wet-chemical oxidation of the Ge-H bond in GeH(GeH3)2-H (cluster model for Ge) with an aqueous H2O2 solution (4 further explicit waters, etchant at 1 mol/L, one-step oxidation) was studied in PBE0-D3(BJ)/SMD//B3LYP-D4 (remark: this method missed its lab check; B3LYP-D4 and ωB97M-V disagree, so the saddle may be misplaced; ωB97M-V's barriers for Ge and SiGe are far above those from measured etch rates), where its activation free energy at 25 °C (largest rise from the reactants or any earlier minimum) equals 124.7 kJ mol⁻¹ and its log10 of the Eyring rate constant per bond (s⁻¹) at 25 °C and 1 M etchant equals -9.1. HF-induced splitting of Sc(OH)2(H2O)-OSc(OH)2(H2O) (Sc2O3 model cluster) at its Sc–O bond under aqueous conditions (3 further explicit waters, etchant at 1 mol/L, an alternative to the lowest path found, a path on which the metal first binds the new group) was studied in r2SCAN-D4/SMD//B3LYP-D4 (remark: this method missed its lab check; the metal has fewer neighbors than in many solids, so may react far more easily than its film; the metal may hold too few waters; ωB97M-V's barriers on metals are below measured ones; forms with a further bridge, which can be much lower, were left out), where its activation free energy at 25 °C (largest rise from the reactants or any earlier minimum) equals 47.6 kJ mol⁻¹.